Simulation summary

When Au3In2Ga4 in P-3m1 is calculated with MACE-MPA-0 (machine-learned potential), the lowest optical phonon frequency at Γ (imaginary shown as negative) is 25.91 cm-1. We ran PET-MAD-S 1.6 (machine-learned potential) on HfMoAs4 in Cm and found that its lowest optical phonon frequency at Γ (imaginary shown as negative) is 97.22 cm-1. When BaSeS3 in P21/m is calculated with PET-OMat-S (machine-learned potential), the lowest optical phonon frequency at Γ (imaginary shown as negative) is 16.01 cm-1. We ran PET-OMAD-S (machine-learned potential) on Ti2CSi in Imm2 and found that its lowest optical phonon frequency at Γ (imaginary shown as negative) is 266.6 cm-1. When Pb3S2Se in I4/mmm is calculated with MACE-MPA-0 (machine-learned potential), the lowest optical phonon frequency at Γ (imaginary shown as negative) is -28.40 cm-1. When ScInGaN3 in P21/m is calculated with GGA-PBE, the lowest optical phonon frequency at Γ (imaginary shown as negative) is 101.0 cm-1. When Rb4HCl3 in P4/mmm is calculated with GGA-PBEsol, the lowest optical phonon frequency at Γ (imaginary shown as negative) is 27.73 cm-1. We ran GGA-PBEsol on ZrPtSi2 in Pmc21 and found that its lowest optical phonon frequency at Γ (imaginary shown as negative) is -40.55 cm-1.